First-principles data

crystal	symmetry	case	theory	remark	result
cubic In3AlAs4	P-43m, #215	P substitutional on Al, alloy with an ordered atomic arrangement	DD-RSH-CAM	-	most positive thermodynamically stable charge state 2 e; lowest stable defect charge state 0.00 e
cristobalite-like GeSe2	I-42d, #122	B substitutional on Ge	DD-RSH-CAM	a further charge may be stable; this method missed its lab check	most positive thermodynamically stable charge state 1 e; lowest stable defect charge state -1 e
rutile TiO2	-	Ir substitutional on Ti	DD-RSH-CAM	a further charge may be stable	most positive thermodynamically stable charge state 3 e; lowest stable defect charge state -1 e
rhombohedral Sb2Te3	R-3m	interstitial Cu	DD-RSH-CAM	a lower state may be missing; this method missed its lab check	most positive thermodynamically stable charge state 1 e; lowest stable defect charge state 0.00 e
Ge	-	Au at a substitutional site	DD-RSH-CAM	a charge may not be stable; a further charge may be stable; this method missed its lab check	most positive thermodynamically stable charge state 1 e
wurtzite AlN	P63mc	C on Al's site	hybrid DFT (HSE06)	this method missed its lab check	most positive thermodynamically stable charge state 1 e; lowest stable defect charge state -1 e
3C-SiC	-	Pt substitutional on Si	r2SCAN with HSE06 band edges	-	most positive thermodynamically stable charge state 2 e; lowest stable defect charge state -1 e
zinc blende CdS	-	F at an interstitial site	r2SCAN with HSE06 band edges	a lower state may be missing	most positive thermodynamically stable charge state 1 e; lowest stable defect charge state -1 e
zinc-blende AlAs	F-43m	Nb on Al's site	hybrid DFT (HSE06)	a charge may not be stable	most positive thermodynamically stable charge state 2 e
monoclinic HfO2	-	Pd at an interstitial site	r2SCAN with HSE06 band edges	a lower state may be missing; a further charge may be stable	most positive thermodynamically stable charge state 2 e; lowest stable defect charge state -2 e
an adatom of Co on free-standing monolayer phosphorene	-	-	dielectric-dependent range-separated hybrid r2SCAN	-	maximum stable defect charge q_max 1 e; lowest thermodynamically stable charge state -1 e
monoclinic Al7BN8	Cm, #8	Y substitutional on Al, ordered-alloy cell, site 4b, N coordination number 4, mean interatomic distance to these N atoms 1.90 Å	hybrid DFT (HSE06)	a further charge may be stable	most positive thermodynamically stable charge state 3 e
monoclinic ZrO2	-	Cr substitutional on Zr	DD-RSH-CAM	this method missed its lab check	most positive thermodynamically stable charge state 2 e; lowest stable defect charge state -2 e
rhombohedral ZnInGaO4	R3m, #160	Mg at an interstitial site	hybrid DFT (HSE06)	a further charge may be stable; a lower state may be missing; this method missed its lab check	most positive thermodynamically stable charge state 2 e; lowest stable defect charge state 0.00 e
tetragonal PbTiO3	-	Cl substitutional on O, 1b site, CN = 1 (Ti), d_avg = 1.76 Å	DD-RSH-CAM	a further charge may be stable; this method missed its lab check	most positive thermodynamically stable charge state 1 e; lowest stable defect charge state 0.00 e
tetragonal GeSi3	P-4m2, #115	Zn substitutional on Ge, alloy with an ordered atomic arrangement	hybrid DFT (HSE06)	a further charge may be stable; this method missed its lab check	most positive thermodynamically stable charge state 0.00 e; lowest stable defect charge state -2 e